{"compound": "Nb2Ti3B6", "space_group": "Cmmm, #65", "method": "r2SCAN", "resistivity times mean free path along worst axis [×10⁻¹⁶ Ω m²]": 27.2}
{"compound": "Ir4PtIn5", "space_group": "P4/mmm", "method": "r2SCAN", "resistivity times mean free path along worst axis [×10⁻¹⁶ Ω m²]": 15.1}